Calculated properties

## Sr₂HfS₄ in Pbam, No. 55
r²SCAN+D3(BJ) results
mean clamped-ion dielectric constant: 5.389
n_avg (long-wavelength limit, mean over directions): 2.321